formula, functional, remark, ideal work of separation [J m⁻²]
NdGa2(10-12)/CdZnTe2(100) [zincblende (110)] junction, r²SCAN+rVV10, this method failed a lab check: work of separation, 1.46